First-principles data

At the MS0 level, rhombohedral ordered BaS₀.₅Se₀.₅ (No. 166) shows an average volume per atom of 35.0 A^3/atom.

According to DFT (PBEsol), tetragonal ordered Sc₀.₇₅Al₀.₂₅N (No. 139) has an average volume per atom of 10.6 A^3/atom.

According to MS1, Ti3AuN (Pm-3m) (+1% biaxial strain in the (001) plane) has an average volume per atom of 14.1 A^3/atom.

At the PET-OMAD-S (machine-learned potential) level, NaAlS2 (I-42d) shows an average volume per atom of 22.3 A^3/atom.